DFT results

Compound  System  Method  Remark  Result
a-InGaZnO4  Zn atom (neighbours O at 1.87 and 1.95 Å; H at 1.96 Å; nearest metal Ga at 2.54 Å; 1.85 Å from the defect) at an O vacancy holding one H (charge 0; as H on metal; the missing O was bonded to 1 Ga and 2 Zn; nearest metals Zn at 1.9 Å, Ga at 1.9 Å, Zn at 2.2 Å, Ga at 2.8 Å and Zn at 2.9 Å)  LAK on r²SCAN geometries  a learned potential made the glass; the structure isn't a minimum in HSE06; this form is never the stable one in HSE06  net s spin on the atom (in its PAW sphere) 0.072 electrons; net p spin on the atom (in its PAW sphere) 0.074 electrons; net d spin on the atom (in its PAW sphere) 0.009 electrons
amorphous gallium-zinc oxide (1:5 Ga:Zn)  Zn atom (neighbours O at 1.93, 1.95 and 1.96 Å; nearest metal Ga at 2.67 Å; 4.94 Å from the defect) at an O vacancy holding one H (charge 0; as H on metal; the missing O was bonded to 1 Ga and 2 Zn; nearest metals Zn at 1.8 Å, Zn at 2.1 Å, Zn at 2.7 Å, Zn at 2.8 Å and Ga at 2.8 Å)  r²SCAN  a learned potential made the glass; the structure isn't a minimum in HSE06; this form is never the stable one in HSE06  net s spin on the atom (in its PAW sphere) 0.047 electrons; net p spin on the atom (in its PAW sphere) 0.052 electrons; net d spin on the atom (in its PAW sphere) 0.009 electrons
amorphous indium-zinc oxide (1:1 In:Zn)  Zn atom (neighbours O at 1.93, 1.95 and 2.06 Å; H at 1.71 Å; nearest metal Zn at 2.82 Å; 1.71 Å from the defect) at an O vacancy holding two H (charge +1; as two H on metals; the missing O was bonded to 2 In and 1 Zn; nearest metals Zn at 1.8 Å, In at 2.1 Å, In at 2.2 Å, In at 3.2 Å and In at 3.4 Å)  r²SCAN  a learned potential made the glass; the structure isn't a minimum in HSE06; this form is never the stable one in HSE06  net s spin on the atom (in its PAW sphere) 0.000 electrons; net p spin on the atom (in its PAW sphere) 0.021 electrons; net d spin on the atom (in its PAW sphere) 0.047 electrons
amorphous In-Ga-Zn oxide (In:Ga:Zn = 5:1:3)  In atom (neighbours O at 2.11, 2.18, 2.19, 2.19, 2.28 and 2.52 Å; nearest metal Zn at 3.03 Å; 4.16 Å from the defect) at interstitial H (charge 0; as H on metal; nearest metals Zn at 1.7 Å, In at 2.2 Å, Zn at 2.6 Å, Ga at 3.0 Å and Ga at 3.2 Å)  r²SCAN  a learned potential made the glass; the structure isn't a minimum in HSE06; this form is never the stable one in HSE06  net s spin on the atom (in its PAW sphere) -0.001 electrons; net p spin on the atom (in its PAW sphere) 0.001 electrons; net d spin on the atom (in its PAW sphere) 0.001 electrons
amorphous gallium-zinc oxide (5:1 Ga:Zn)  O atom (neighbours Ga at 1.89 Å (which has 4 O), Ga at 1.89 Å (4 O), Ga at 1.90 Å (4 O); 2.45 Å from the defect) at an O vacancy (charge +1; the missing O was bonded to 3 Ga; nearest metals Ga at 1.8 Å, Ga at 2.0 Å, Ga at 2.3 Å, Ga at 3.2 Å and Ga at 3.7 Å)  r²SCAN  a learned potential made the glass; this form is never the stable one in HSE06  net s spin on the atom (in its PAW sphere) 0.009 electrons; net p spin on the atom (in its PAW sphere) 0.047 electrons
In-Ga-Zn oxide (amorphous, 3:2:1 metal atomic ratio)  In atom (neighbours O at 2.04, 2.05, 2.05 and 2.12 Å; nearest metal Ga at 3.28 Å; 2.5 Å from the defect) at an O vacancy (charge +1; the missing O was bonded to 3 In and 1 Ga; nearest metals In at 1.9 Å, In at 2.3 Å, In at 2.5 Å, Ga at 2.8 Å and In at 3.8 Å)  HSE06 on r²SCAN geometries  a learned potential made the glass; it may ionize in a larger cell; this form is never the stable one in HSE06  net s spin on the atom (in its PAW sphere) 0.009 electrons; net p spin on the atom (in its PAW sphere) 0.003 electrons; net d spin on the atom (in its PAW sphere) 0.003 electrons
In-Ga-Zn oxide (amorphous, 3:1:2 metal atomic ratio)  In atom (neighbours O at 2.08, 2.08, 2.11 and 2.14 Å; H at 1.97 Å; nearest metal In at 3.00 Å; 1.97 Å from the defect) at interstitial H (charge 0; as H on metal; nearest metals Zn at 1.9 Å, In at 2.0 Å, Ga at 2.6 Å, In at 2.9 Å and Zn at 3.0 Å)  LAK on r²SCAN geometries  a learned potential made the glass; the structure isn't a minimum in HSE06; this form is never the stable one in HSE06  net s spin on the atom (in its PAW sphere) -0.007 electrons; net p spin on the atom (in its PAW sphere) 0.002 electrons; net d spin on the atom (in its PAW sphere) 0.021 electrons
In-Ga-Zn oxide (amorphous, 1:3:2 metal atomic ratio)  In atom (neighbours O at 2.06, 2.07, 2.11 and 2.20 Å; nearest metal Zn at 3.11 Å; 2.26 Å from the defect) at an O vacancy (charge +1; the missing O was bonded to 2 In and 1 Ga; nearest metals In at 1.6 Å, In at 2.3 Å, Ga at 2.8 Å, Zn at 3.3 Å and Ga at 3.4 Å)  r²SCAN  a learned potential made the glass; this form is never the stable one in HSE06  net s spin on the atom (in its PAW sphere) 0.015 electrons; net p spin on the atom (in its PAW sphere) 0.026 electrons; net d spin on the atom (in its PAW sphere) 0.009 electrons
In-Ga-Zn oxide (amorphous, 1:3:6 metal atomic ratio)  Zn atom (neighbours O at 1.90, 1.92, 1.94 and 2.02 Å; nearest metal Zn at 3.04 Å; 2.38 Å from the defect) at an O vacancy (charge +1; the missing O was bonded to 1 Ga and 3 Zn; nearest metals Zn at 1.8 Å, Ga at 1.8 Å, Zn at 2.4 Å, Zn at 2.7 Å and Zn at 3.3 Å)  LAK on r²SCAN geometries  a learned potential made the glass; this form is never the stable one in HSE06  net s spin on the atom (in its PAW sphere) -0.002 electrons; net p spin on the atom (in its PAW sphere) -0.002 electrons; net d spin on the atom (in its PAW sphere) 0.008 electrons
In-Ga-Zn oxide (amorphous, 1:1:2 metal atomic ratio)  Zn atom (neighbours O at 1.90, 1.96 and 2.00 Å; nearest metal Zn at 2.56 Å; 1.77 Å from the defect) with the most spin in its sphere at an O vacancy (charge +1; the missing O was bonded to 1 In, 1 Ga and 2 Zn; nearest metals Zn at 1.8 Å, Zn at 2.1 Å, In at 2.1 Å, Ga at 2.4 Å and Zn at 3.5 Å)  LAK on r²SCAN geometries  a learned potential made the glass; it may ionize in a larger cell; this form is never the stable one in HSE06  net s spin on the atom (in its PAW sphere) 0.048 electrons; net p spin on the atom (in its PAW sphere) 0.053 electrons; net d spin on the atom (in its PAW sphere) 0.011 electrons
In-Ga-Zn oxide (amorphous, 2:1:1 metal atomic ratio)  Zn atom (neighbours O at 1.92, 1.99, 2.02 and 2.19 Å; nearest metal Zn at 2.88 Å; 1.98 Å from the defect) at an O vacancy (charge +1; the missing O was bonded to 2 In and 2 Zn; nearest metals Zn at 1.9 Å, Zn at 2.0 Å, In at 2.4 Å, In at 2.5 Å and Ga at 3.3 Å)  LAK on r²SCAN geometries  a learned potential made the glass; it may ionize in a larger cell; this form is never the stable one in HSE06  net s spin on the atom (in its PAW sphere) 0.014 electrons; net p spin on the atom (in its PAW sphere) 0.011 electrons; net d spin on the atom (in its PAW sphere) 0.007 electrons
amorphous gallium-zinc oxide (1:2 Ga:Zn)  O atom (neighbours Zn at 1.94 Å (which has 4 O), Zn at 1.99 Å (4 O), Zn at 2.02 Å (4 O), Zn at 2.06 Å (5 O); 2.35 Å from the defect) at interstitial H (charge 0; as H on metal; nearest metals Zn at 1.7 Å, Zn at 1.8 Å, Zn at 1.9 Å, Zn at 2.8 Å and Zn at 3.5 Å)  LAK on r²SCAN geometries  a learned potential made the glass; the structure isn't a minimum in HSE06; this form is never the stable one in HSE06  net s spin on the atom (in its PAW sphere) 0.006 electrons; net p spin on the atom (in its PAW sphere) 0.131 electrons